Computed values

- Mg4GeSiO8 [P3m1]: mBJ hole eff. mass (directional harmonic avg.) 4.445 m_e
- Li2NbAsO6 [R3]: GGA-PBE (remark: doubtful) hole eff. mass (directional harmonic avg.) 3.263 m_e